Simulation summary

When the reaction Ga(C2H5)2* → GaC2H5* + H* + C2H4(g) (β-hydride elimination; the group's β H atom goes to a surface Si atom that is three or more bonds from its site) at the two atoms of one dimer (Si-Ga(C2H5)2 and Si-H) on Si(001) 2×1 surface without co-adsorbates (slab model with a 2.36 nm² lateral cell) is calculated with transition-state theory on rev-vdW-DF2//r²SCAN+rVV10 (remark: not checked against measurements; the surface rearranged as it relaxed), the log10 of the rate coefficient in s⁻¹ for crossing the barrier from the path's starting point at 400 °C is 9.8, the log10 of the rate coefficient in s⁻¹ for crossing the barrier from the path's starting point at 600 °C is 10.4, the log10 of the rate coefficient in s⁻¹ for crossing the barrier from the path's starting point at 800 °C is 10.8 and the log10 of the rate coefficient in s⁻¹ for crossing the barrier from the path's starting point at 1000 °C is 11.1.

When the reaction H* + H* → H2(g) (recombinative desorption; both atoms leave one Ge atom) with both atoms from the first of two neighbouring top atoms that aren't dimerised (GeH-H and GeH-H) on H-covered Si(001)-2×1, with its top layer of Ge (slab model with a 2.36 nm² lateral cell) is calculated with transition-state theory on rev-vdW-DF2//r²SCAN+rVV10 (remark: r2SCAN+rVV10 missed its lab check on barriers), the log10 of k in 1/s for the activated step at a temperature of 400 °C is 2.7, the log10 of k in 1/s for the activated step at a temperature of 600 °C is 5.3, the log10 of k in 1/s for the activated step at a temperature of 800 °C is 6.9 and the log10 of k in 1/s for the activated step at a temperature of 1000 °C is 8.0.

When the etch step (*O)3Si(OH) + HF(g) + HF(g) → (*O)2SiF(OH) + *OH + HF(g) (HF breaking the Si-O back bond, with a second HF as the proton's relay) on hydroxylated α-cristobalite SiO2(101) surface with a single-silanol density of 4.9 OH/nm² (periodic surface cell, 1.63 nm² in area) is calculated with transition-state theory on ωB97M-V//r²SCAN+rVV10 with a CCSD(T) cluster correction (remark: r2SCAN+rVV10 missed its lab check on barriers), the log10 of the rate constant (s⁻¹) from the adsorbed state at 25 °C is -13.9, the log10 of the rate constant (s⁻¹) from the adsorbed state at 250 °C is -2.7 and the log10 of the rate constant (s⁻¹) from the adsorbed state at 600 °C is 3.2.